Simulation summary

formula	system	theory	remark	log10 of the forward rate constant in s⁻¹ at 200 °C, per site at unit coverages	log10 of the forward rate constant in s⁻¹ at 300 °C, per site at unit coverages	log10 of the forward rate constant in s⁻¹ at 400 °C, per site at unit coverages
reaction Ir(cod)(Cp)* + O* → Ir(cyclo[CCHCHCHCH])(cod)* + OH* on Ir(100)	cod: 1,5-cyclooctadiene	harmonic transition-state theory on RPBE//rev-vdW-DF2	a lower minimum lies just before the saddle	6.9	7.9	8.6